CuMgNi₄ (F4̄3m)
functional: r²SCAN
Curie temperature: 150 K
magnon bandwidth: 569 meV

Mn₄NbV₃ (Pmmm)
functional: r²SCAN
remark: may be wrong, to judge by measurements
Curie temperature: 2500 K
mean field temperature: 3440 K
Curie Weiss temperature: -5590 K
magnon bandwidth: 907 meV
spin wave stiffness: 8180 meV Å²
exchange stiffness: 52 pJ/m

BiTi₃ (Pm3̄n)
functional: r²SCAN
Curie temperature: 191 K
mean field temperature: 232 K
Curie Weiss temperature: 232 K
magnon bandwidth: 246 meV
spin wave stiffness: 305 meV Å²
exchange stiffness: 4.3 pJ/m

scheelite-type EuO₄W
functional: r2SCAN+U
Curie temperature: 2.5 K
mean field temperature: 3.3 K
Curie Weiss temperature: 3.3 K
magnon bandwidth: 0.39 meV
spin wave stiffness: 0.96 meV Å²
exchange stiffness: 0.03 pJ/m